Computed values

Sc$_3$MgCo (P2$_1$/m, no. 11); DFT-r2SCAN; computed VBM–CBM gap: 0.00 eV